At the PET-MAD-S 1.6 (machine-learned potential) level, Hf₂SiGe [Pmn2₁, #31] shows a mean atomic volume of 17.5 Å³ per atom. According to RPA@r²SCAN, BaMgPdCd [R3m, #160] has a formation energy from the elements of -0.43 eV/atom. At the r²SCAN level, zircon-type lutetium orthovanadate (+2.4% axial strain along [001] at fixed cross-section) shows a static dielectric constant of 13.4. According to MACE-MPA-0 (machine-learned potential), ZrSn₂Se₆ [C2/m, #12] (remark: doubtful: it includes the strain energy of another functional's geometry) has a formation energy from the elements of -0.63 eV/atom. At the PBEsol level, Ag₂In₂SeTe₃ [C2, #5] shows a bulk modulus of 46 GPa. At the PET-OMat-S (machine-learned potential) level, MgTlBi [F4̄3m, #216] shows a lowest q = 0 optical phonon frequency ν_opt (minus sign if imaginary) of 40.81 cm^-1. At the PET-OMAD-S (machine-learned potential) level, MgGa₂SnN₄ [I4̄2m, #121] shows a Hill shear modulus of 76.21 GPa, a Young's modulus E in the Hill approximation of 195.8 GPa, a C11 of 208.2 GPa, a C12 of 120.6 GPa, a C13 of 121.5 GPa and a C33 of 219.4 GPa. According to r²SCAN+rVV10, Pt₂SSe₂Te [P3m1, #156] (remark: without LO-TO splitting) has a highest-frequency Γ mode without LO–TO splitting of 300 cm^-1. According to WC, SrLaAg2Ga2 [P-3m1] (-1.2% uniaxial strain along [11-20]) has a calculated VBM–CBM gap of 0.00 eV. At the AM05+SOC level, MgHf₂C [P6₃/mmc, #194] shows an electronic density of states near the Fermi level (within about 0.2 eV) of 0.675 states/eV per atom. At the rVV10 level, Ag₄TeSe [P4mm, #99] shows a formation energy from the elements of 0.00 eV/atom. According to r²SCAN+D3(BJ)-ATM, Cd₃HgSe₄ [R3m, #160] (lattice fixed to that of Cd₃HgS₄) has a calculated VBM–CBM gap of 0.67 eV.